Calculated properties

We ran LC-ωPBE-D3(BJ)/SMD//B3LYP-D4 on the aqueous-phase oxidation of the silicon–germanium bond in SiH(GeH3)2-GeH3 (a model cluster for SiGe) using H2O2 as the oxidant along with HF (3 further explicit waters, etchant at 1 mol/L, its parts already together, multistep oxidation) (remark: this method missed its lab check; ωB97M-V's barriers for Ge and SiGe are far above those from measured etch rates) and found that its Gibbs energy barrier at 25 °C (largest rise from the reactants or any minimum reached first) is 159.1 kJ/mol and its log10 of the Eyring rate per bond in s⁻¹ (25 °C, 1 mol/L of preassociated etchant) is -15.1.

When a pair made of substitutional zirconium on the silicon site and substitutional zirconium on the silicon site in low quartz (silica) (charge +1, spin 1/2, about C1 symmetry, nucleus: Si with 4 O at 1.61 Å, 4.24 Å from the atom with the most spin) is calculated with r2SCAN on HSE06 geometries (remark: the isotropic part lacks core polarization), the isotropic ²⁹Si hyperfine coupling a is -0.64 MHz and the axial ²⁹Si hyperfine coupling b (A∥ = a + 2b) is -0.24 MHz.

We ran DFT-PBEsol on the band of the Ge-Si stretch of SiH3 bonded to Ge (one mode per cell) at the reacting site after the step SiH4(g) → SiH3* + H* (at the two atoms of one dimer (bare Ge and bare Ge)) on otherwise Cl-covered Ge(001)-2×1 (2.6 nm² cell) (remark: the product may have lower forms) and found that its harmonic wavenumber is 333 cm-1.

When the nitrogen self-interstitial in AlN (aluminum nitride) (charge -3, Cs symmetry, local vibrational mode: the only one found about its light atoms, mainly a stretch of Al-N) is calculated with DFT-r2SCAN, the share of the mode's kinetic energy (on the defect's N) is 0.29, the share of the mode's kinetic energy (on a nearby N, the highest in share of 3 such) is 0.27, the share of the mode's kinetic energy (on a nearby N, the 2nd highest in share of 3 such) is 0.21, the share of the mode's kinetic energy (on an Al 1.78 Å from the defect's N) is 0.06, the share of the mode's kinetic energy (on a nearby N, the 3rd highest in share of 3 such) is 0.04 and the angle of the motion from the c axis (for the defect's N) is 45 degrees.

We ran DFT-PBEsol on random substitution of aluminum by titanium in AlIr (space group Pm-3m) (2.8 per 100 lattice sites, or 6% of the Al sites) and found that its typical distance from Ti to the nearest Ti is 4.42 Å, its typical distance from Ti to the nearest Al is 2.99 Å, its typical distance from Ti to the nearest Ir is 2.60 Å, its typical distance from Al to the nearest Al is 2.99 Å, its typical distance from Al to the nearest Ir is 2.59 Å and its typical distance from Ir to the nearest Ir is 2.99 Å.

When an ordered alloy with Os on 1 of 16 Mo sites in Mo (space group Im-3m) (neutral Mo15Os cell of symmetry Pm-3m, in tension along [100], other stresses relaxed) is calculated with DFT-r2SCAN, the transverse strain (along [010], at 12.5% tensile strain) is -3.5 %, the transverse strain (along [010], at 13.8% tensile strain) is -4.0 % and the transverse strain (along [010], at 15% tensile strain) is -4.6 %.

We ran DFT-r2SCAN on oxygen diffusion along the CSL heterointerface of Rh(111) and β-phase Si3N4(0001) (matched at 25:3 surface cells, rotated by 30°, Si3N4 strained by 2% and 2%) (remark: this method missed its lab check; an idealized interface; metastable, as the host can rebuild around the defect) and found that its segregation energy from its most stable site in bulk Rh (negative if bound) is -2.76 eV.

When an O atom (bonded to 2 In and 2 Ga at 1.90 to 2.28 Å) in amorphous In-Ga oxide (In:Ga = 1:2) (defect-free, quenched sample 6) is calculated with r2SCAN with semicore states (remark: such values missed their lab check; a learned potential made the glass; the sign means little, as η is near 1), the quadrupole coupling C_Q of ¹⁷O is -1.81 MHz.

We ran ωB97X-D3(BJ) on the TS of the protolysis SiF4(g) + CH3C(O)OH(g) → SiF3OC(CH3)(O)(g) + HF(g) (singlet path) and found that its Si-F distance (breaking bond) is 2.12 Å, its Si-F Mayer bond order (breaking bond) is 0.39, its H-O distance (breaking bond) is 1.36 Å, its H-O Mayer bond order (breaking bond) is 0.31, its Si-O distance (forming bond) is 1.68 Å and its Si-O Mayer bond order (forming bond) is 0.94.

When the reactant complex of the gas-phase ligand exchange ScHBr2 + AlH3 → ScH2Br + AlH2Br (singlet) is calculated with ωB97X-D3(BJ), the Al-Br distance (bond that the reaction forms) is 4.50 Å and the Al-Br Mayer bond order (bond that the reaction forms) is 0.00.

We ran HSE06 (partly with r2SCAN force constants) + T-matrix and Boltzmann transport on substitutional bromine on the oxygen site in ZnInGaO4 (indium gallium zinc oxide) (space group R3m) (ordered model, (1 Ga + 3 Zn)-coordinated O site, charge +1, no free-carrier scattering, 1e20 defects/cm³, averaged over directions) (remark: the same calculation in r2SCAN missed its lab check on dopants that give free carriers; the defect's scattering is probably a little low; the real, disordered material conducts heat much less well) and found that its lattice thermal conductivity at 200 K is 29.8 W/(m K), its lattice thermal conductivity at 400 K is 13.8 W/(m K) and its lattice thermal conductivity at 600 K is 9.16 W/(m K).

When RuSi (ruthenium monosilicide) (space group Pm-3m) (under a constant hydrostatic pressure of 4 GPa) is calculated with DFT-r2SCAN, the lattice constant a is 2.900 Å. Experimentally, RuSi (α, CsCl type, Pm-3m) at ambient pressure has a = 2.9 Å.

When SiH2Cl2 adsorbed on Si-terminated Mo3Si(110) precovered with 7.4 Br per nm² (1.35 nm² cell) is calculated with optB88-vdW//rev-vdW-DF2 (remark: the same calculation in rev-vdW-DF2 missed its lab check on clean surfaces; an adsorbed state may be short-lived; it binds differently on the clean surface), the change in adsorption energy from the clean surface (positive if weaker) is 1.02 eV.

We ran r2SCAN ΔSCF on r2SCAN+rVV10 geometries on a surface O atom (bonded to 3 Al, and to Co of the adsorbate; 0.1 Å below the adsorbate-free surface's top heavy atom) beside the adsorbed product of the step CCTBA → CO* + C11H10Co2O5* (CCTBA dissociates at its Co-C bond) on bare α-Al2O3(0001) (coverage 0.73 per nm²) (remark: its lab check passed, but had no case like this; the product may have lower forms) and found that its core-level O 1s binding energy (from the vacuum level of the adsorbate-free surface, calibrated to one measured line) is 535.25 eV, its core-level O 1s binding-energy shift (relative to the substrate's own line) is -0.09 eV, its initial-state part of the O 1s shift (relative to the substrate's own line) is 0.10 eV and its final-state (screening) part of the O 1s shift (relative to the substrate's own line) is -0.19 eV.

We ran DFT-HSE06 on O at an interstitial site in amorphous In-Ga-Zn oxide (In:Ga:Zn = 2:1:1 at. ratio) (at a site where it rests at charge 0 as a peroxide ion, with O bonded to In at 2.12 Å, In at 2.22 Å, and O bonded to Zn at 2.01 Å, In at 2.16 Å, Fermi level at the conduction band minimum, against ½O2) (remark: a learned potential made the glass; not checked against measurements, and a related check on crystals missed; a single hole may be bound too weakly; one site in one model) and found that its formation energy (charge -1) is 0.63 eV.

When hafnium in place of an tantalum atom in amorphous Ta50C25N25 (mean over sites) is calculated with DFT-r2SCAN (remark: not checked against measurements; a learned potential made the glass), the substitution energy (against bulk Hf and bulk Ta) is -0.60 eV.

We ran DFT-r2SCAN on an O atom (bonded to 2 In and 1 Ga; 3.67 Å from the defect) at an O vacancy (charge +2; the missing O was bonded to 1 In and 2 Ga; nearest metals In at 2.3 Å, Ga at 2.3 Å, Ga at 2.4 Å, In at 2.9 Å and In at 3.4 Å) in amorphous InGaZnO_x (In/Ga/Zn molar ratio 3/2/1) (remark: such values missed their lab check; a learned potential made the glass; includes a lasting rearrangement of the glass; the sign means little, as η is near 1) and found that its quadrupole coupling C_Q of ¹⁷O is 2.90 MHz and its field-gradient asymmetry η is 0.91.

We ran RPBE//rev-vdW-DF2 on CCOH* → CCO* + H* on Al/Ru-terminated RuAl(110) (remark: not checked against measurements) and found that its reaction energy (each species adsorbed separately) is -0.78 eV.

When Se_Si at the 60° perfect dislocation in Si (silicon) (space group Fd-3m) (Burgers vector 1/2⟨110⟩, line along ⟨110⟩, glide plane (111), core structure: glide set, with a 5/7 ring and its core atoms paired along the line, one defect per 15.4 Å of line) is calculated with DFT-r2SCAN, the distance from Se to its nearest atom (at the core, charge 0) is 2.32 Å, the Löwdin charge of Se (at the core, charge 0) is -0.07 e, the distance of its best site from the core's centre (charge 0) is 0.8 Å and the excess Voronoi volume of its best site in the clean core (charge 0) is 2.6 %.

We ran binary-encounter-Bethe (BEB) theory on G0W0 levels//ωB97X-D3(BJ) on gaseous Si(NH2) (name: amidosilicon) (remark: not checked against measurements) and found that its electron-impact ionization rate coefficient (Maxwellian electrons, kT = 2 eV) is 8.8e-16 m³/s, its electron-impact ionization rate coefficient (Maxwellian electrons, kT = 3 eV) is 4.2e-15 m³/s, its electron-impact ionization rate coefficient (Maxwellian electrons, kT = 5 eV) is 1.8e-14 m³/s and its electron-impact ionization rate coefficient (Maxwellian electrons, kT = 10 eV) is 6.7e-14 m³/s.

When a pair made of substitutional silicon on the lanthanum site and substitutional silicon on the lanthanum site in hexagonal lanthanum oxide (charge 0, C1 but nearly Cs symmetry, local vibrational mode: the 3rd highest of 6) is calculated with DFT-r2SCAN, the share of the mode's kinetic energy (on the defect's Si with the shorter distance to its nearest O) is 0.46, the share of the mode's kinetic energy (on an O 1.66 Å from the defect's Si) is 0.30, the share of the mode's kinetic energy (on an O 1.67 Å from the defect's Si) is 0.19 and the angle of the motion from the c axis (for the defect's Si with the shorter distance to its nearest O) is 85 degrees.

We ran ωB97M-V//r2SCAN+rVV10 on the ligand transfer F* + AlCl(CH3)2 → CH3* + AlFCl(CH3), which hands CH3 to a top In atom (originally bonded to 6 F; already with 2 CH3 in place of as many F) on InF3(01-12) (1.17 nm² cell) (remark: r2SCAN+rVV10 missed its lab check on barriers; a higher saddle may lie on the way; a lower path may exist; other bonds change too; the barrier may be largely the molecule's release from another site) and found that its activation barrier (from the adsorbed state) is 1.94 eV, its transition-state energy (relative to the separated reactants) is -0.64 eV, its reverse barrier (from the adsorbed products) is 2.25 eV and its overall barrier (largest rise from any state to a later one, desorption included) is 2.94 eV.

When an O atom (neighbours Ga at 1.87 Å (which has 4 O), Ga at 1.87 Å (4 O), Ga at 2.07 Å (3 O); 3.14 Å from the defect) at an O vacancy (charge 0; the missing O was bonded to 3 Ga; nearest metals Ga at 1.4 Å, Ga at 1.5 Å, Ga at 2.8 Å, Ga at 3.4 Å and Ga at 3.6 Å) in amorphous gallium-zinc oxide (2:1 Ga:Zn) (1 eV broadening, energy scale calibrated to ZnO's measured peak) is calculated with r2SCAN with a full core hole (remark: not checked against measurements; a learned potential made the glass; includes a lasting rearrangement of the glass), the peak cross-section of the O K-edge absorption (the only peak) is 1.31 Mb.

When a 6-atom Mg cluster supported on H-covered Ru(0001) (one full layer of H, all in fcc hollows) (unreacted with the surface) is calculated with r2SCAN+rVV10 (remark: this method missed its lab check), the energy of the heaped or upright form less the flat-lying form is 0.30 eV.